Calculated properties

Crystal, Symmetry, System, Functional, RPBE adsorption energy of H [eV], RPBE adsorption energy of S [eV], DFT-RPBE ΔΔE_ads(H − S) [eV]
Ni18SiSb17, P-62m, slab: large, RPBE, -0.16, -0.78, 0.62